DFT results

At the r2SCANh level, Ga36PN35 in P3m1 shows a computed band-gap energy of 2.72 eV.